Computed values

rhombohedral Pd₂Cu₂Sb (space group R-3m, rhombohedral) by DFT (r2SCAN) → C_abs/V of a small sphere in water (400–700 nm) 27 μm²/μm³, C_abs/V of a small sphere in water (700–1350 nm) 4.7 μm²/μm³
tetragonal Ti₃Ru₂Zn (space group P4/mmm, tetragonal), ruthenium-99 Mössbauer spectra by DFT (r2SCAN) → Ru Mössbauer isomer shift with respect to ruthenium metal 0.08 mm/s, Ru quadrupole interaction eQV_zz -0.02 mm/s, Vzz at the Ru nucleus -0.20 ×10²¹ V/m², EFG asymmetry (Ru) 0.00